First-principles data

compound, space group, system, theory, remark, result
scandium monoselenide (100)/titanium nickel tin (100), -, -, r2SCAN+rVV10, this method failed a lab check: work of separation, interface separation energy 1.44 J m⁻²
InAlP2(001) with a rhodium overlayer, -, -, r2SCAN with HSE06 band edges, this method failed a lab check: a barrier's change between two contacts on one III–V crystal; this method failed a lab check: a barrier's change between two nitrides or other such compounds on Si or Ge, n-SBH 1.10 eV; p-SBH 1.13 eV
monolayer Bi2Te3 on Ir(111), -, -, r2SCAN+rVV10, -, unrelaxed W_sep 1.33 J m⁻²; interface distance d 2.43 Å; WF of the contact 5.64 eV; VL shift on addition of the two-dimensional layer -1.03 eV
Li2Cu3, No. 2, (100) surface, r2SCAN meta-GGA, -, electron work function 3.10 eV
I4/mmm Ba2ZnN2(110) on I-42d CuAlTe2(110), -, -, r2SCAN+rVV10 with HSE06 band edges, -, ΔEv (Ba2ZnN2 relative to CuAlTe2) -0.324 eV; ΔEc (Ba2ZnN2 relative to CuAlTe2) -1.25 eV
HfSiS(001)/cubic hafnium oxide (110), -, -, r2SCAN+rVV10, this method failed a lab check: work of separation, interface separation energy 0.875 J m⁻²
P4/mbm Mo3B2(110) on Cmc21 Si2N2O(010), -, -, r2SCAN+rVV10, this method failed a lab check: work of separation, interface separation energy 3.07 J m⁻²
"HgCdTe2(100) [zincblende (110)]/Ca4As2O(001), coincidence cell 2", -, -, r2SCAN+rVV10, -, interface separation energy 0.622 J m⁻²; minimum atom–atom distance between film and substrate 2.74 Å; potential step due to the interface dipole 1.60 eV